- extra Ir in BPSG doped at 3 B and 2 P per 14 Si, charge state +3, E_F at midgap, averaged over the lowest-energy site of each cell: HSE06 on r2SCAN geometries (remark: not checked against measurements; the glass is a bond-switching model) solution energy with a gas-phase Ir atom as reference 2.90 eV